rutile germania (#136), (100)-oriented surface, 11.1 Å thick film by PBEsol -> CBM depth below vacuum 6.3 eV
In2PSb (R3m), (11-20) surface, 8.9 Å film by PBE -> CBM depth below vacuum 4.0 eV
wurtzite aluminum antimonide, (10-10)-oriented surface, 7.5 Å thick film by PBE0@PBE -> CBM depth below vacuum 3.2 eV [expt.: AlSb (zincblende, F-43m): electron affinity = 3.64 eV (300 K)]
cesium hexaiodostannate (#225), (111)-oriented surface, 6.7 Å thick film by PBE+D3 -> CBM depth below vacuum 5.2 eV
In2AlAs3 (I-4m2), (100) surface, 10.5 Å film by HSEsol -> CBM depth below vacuum 4.1 eV
cadmium(II) bromide, V_Cd (q = 0) in a sheet, calculated in a cell of 36 atoms by PBE -> CBM depth below vacuum 7.3 eV
La3LuO6 (#156), (11-20)-oriented surface, 5.8 Å thick film by PBE -> CBM depth below vacuum 1.4 eV
GaAlS3 (#9), (010)-oriented surface, 12.8 Å thick film by HSE06@PBE -> CBM depth below vacuum 4.0 eV
ordered Hf0.5Zr0.5S2 (#12), free-standing 2D crystal, 1 ML by PBE0@PBE -> CBM depth below vacuum 4.6 eV
GaAlNAs (#160), (11-20)-oriented surface, 7.0 Å thick film by PBE -> CBM depth below vacuum 3.9 eV
α-quartz silicon dioxide (#154), (0001)-oriented surface, 9.1 Å thick film by PBEsol -> CBM depth below vacuum 4.7 eV [expt.: SiO2 (phase not stated): electron affinity = 0.9 eV]
AgP2BiSe6 (#148), free-standing 2D crystal, 2-layer-thick film by HSE06@PBE -> CBM depth below vacuum 3.7 eV
scheelite-type NaO4I, (001)-oriented surface, 5.9 Å thick film by PBE0@PBE -> CBM depth below vacuum 4.5 eV
CdZn2S3 (#119), (100)-oriented surface, 7.9 Å thick film by PBE -> CBM depth below vacuum 4.0 eV
rutile hafnia (#136), (001)-oriented surface, 6.4 Å thick film by LDA -> CBM depth below vacuum 2.6 eV [expt.: HfO2 (phase not stated): electron affinity = 2.5 eV]
Cd3S2Se (P3m1), (11-20) surface, 8.5 Å film by HSE06 -> CBM depth below vacuum 4.0 eV
Si2CGe (#156), (11-20)-oriented surface, 3.4 Å thick film by PBE -> CBM depth below vacuum 4.3 eV
LaAlO3 (I4/mcm), (100) surface, 5.4 Å film by PW91 -> CBM depth below vacuum 1.9 eV
Ga2TeSe (R3m), sheet, 3 layers by LDA (remark: doubtful) -> CBM depth below vacuum 4.9 eV
ordered Ga0.5Al0.5P0.5Sb0.5 (#160), (11-20)-oriented surface, 4.1 Å thick film by PBE -> CBM depth below vacuum 3.5 eV
chalcopyrite copper gallium selenide, (110)-oriented surface, 11.9 Å thick film by SCAN -> CBM depth below vacuum 4.1 eV [expt.: CuGaSe2 (I-42d): electron affinity = 4 eV]
gallium bismuthide, (110)-cut slab, ~9 Å thick, outermost Bi replaced by Sb by PBEsol -> CBM depth below vacuum 4.2 eV
arsenic(III) sulfide, V_S (q = 0) (site 1 of 2) in a sheet, calculated in a cell of 30 atoms by HSE06 -> CBM depth below vacuum 4.0 eV
Al3P2As (#31), (100)-oriented surface, 5.9 Å thick film by RPBE -> CBM depth below vacuum 5.0 eV